Simulation summary

At the one-shot HSE06 on r2SCAN+rVV10 orbitals and geometries level, a T-phase (P42/nmc) Hf0.5Zr0.5O2 (110) film with 6 layers of metal ions and vacuum on both sides (3.6 x 3.6 x 5.2 Å reference cell for hkl, interleaved Hf and Zr planes, top and bottom surfaces each with 2 HF adsorbed per 26 Å² cell) (remark: not checked against measurements; it may have no barrier to the lower form; sensitive to the arrangement of H; only metastable; the k-mesh can miss a band edge) shows an electron affinity from the bulk CBM, averaged over both surfaces of 2.22 eV.

At the one-shot HSE06 on r2SCAN+rVV10 orbitals and geometries level, a freestanding (-111)-oriented monoclinic HfO2 (P21/c) thin film with a thickness of 5 cation layers (biaxially strained by -3%, no adsorbates) (remark: not checked against measurements; the k-mesh can miss a band edge) shows an electron affinity from the bulk CBM, averaged over both surfaces of 2.48 eV.